compound & case & method & remark & result \\
\hline
amorphous SiO2 with 4.1 OH per nm² & reaction O-H* + O-GaEt2* → (O)2GaEt* + C2H6 (later ligand exchange; following O-H* + GaEt3 → O-GaEt2* + C2H6; the grafted Ga is bonded to one O and one OH of the surface), 1.45 nm² cell & RPBE//r²SCAN+rVV10 & r2SCAN+rVV10 missed its lab check on barriers; one patch of a glass that a learned potential made & activation barrier 1.15 eV; reverse barrier (from the adsorbed products) 1.76 eV \\
Si(001) 2×1 surface without co-adsorbates & reaction SiH2Cl* → SiH2* + Cl* (decomposition of an adsorbed fragment; the group's Cl moves to a surface Si atom that is three or more bonds from its site, and its Si atom bonds to a surface Si atom that is two bonds from its site) at the two atoms of one dimer (Si-SiH2Cl and Si-Cl), surface cell area 2.36 nm² & HSE06-D3(BJ)//r²SCAN+rVV10 & r2SCAN+rVV10 missed its lab check on barriers; a state with two lone dangling bonds may have a lower, spin-polarized form & activation barrier 0.65 eV; reverse barrier 1.21 eV \\